Simulation summary

crystal  space group  theory  Bader partial charge averaged over Hf sites [e]  Bader partial charge averaged over Ti sites [e]  Bader partial charge averaged over Co sites [e]  Bader partial charge averaged over Bi sites [e]
Bi2Co2TiHf  Pm  r2SCAN  1.50  1.32  -0.94  -0.47